DFT-r2SCAN predicts that the 121Sb Mössbauer spectrum of TiPd9Sb2 [P4/mmm, no. 123] has an isomer shift against InSb (Sb) of 0.84 mm/s, a quadrupole coupling (Sb) of -0.90 mm/s, a field gradient Vzz (Sb) of 2.06 ×10²¹ V/m² and a field gradient's asymmetry (Sb) of 0.00. r²SCAN+rVV10 gives Ba8Se3S4 [C2/m, no. 12] a states at the Fermi level of 0.35 per eV per atom.